DFT results

[DFT-r2SCAN] monoclinic Pb2SO5 (space group No. 12), +1% biaxial strain in the (001) plane: calculated min. direct gap = 3.654 eV
[MACE-MPA-0 (machine-learned potential)] monoclinic Pb2Sn2S3Se (space group No. 6): volume per atom = 27 A^3/atom